Calculated properties

We ran RPBE//r²SCAN+rVV10 on the reaction O-In(NMe2)2* + H2O → O-In(NMe2)(OH)* + HNMe2 (co-reactant's ligand exchange; following O-H* + In(NMe2)3 → O-In(NMe2)2* + HNMe2; the grafted In is bonded to one O and one OH of the surface) on α-cristobalite SiO2(101) slab with 4.9 single Si–OH groups per square nanometer of surface (slab area 1.63 nm² per cell) (remark: r2SCAN+rVV10 missed its lab check on barriers; a barrierless path may exist; a lower path may exist; the starting surface has a lower form) and found that its Ea (from the adsorbed state) is 0.24 eV, its energy of the transition state with respect to the infinitely separated reactants is -0.06 eV, its Ea,rev (from adsorbed products) is 0.38 eV and its overall barrier for reaction and desorption, taken as the largest uphill energy difference from any earlier to any later state is 0.24 eV.

When the etch step (*Ge)2(*GeH)GeBr + H2O(g) → (*Ge)2GeBr(OH) + *GeH2 (H2O breaking the Ge-Ge dimer bond) on hydrogen-passivated Ge(100)-2×1 surface with one hydrogen atom on each dimer atom (supercell cross-section 1.28 nm²) is calculated with r²SCAN+rVV10 (remark: this method missed its lab check on barriers), the energy barrier from the adsorbed reactants to the transition state is 1.36 eV, the ETS (relative to separated reactants) is 1.05 eV, the reverse barrier height is 1.08 eV and the effective barrier (largest energy rise from an earlier to a later state along the pathway) is 1.36 eV.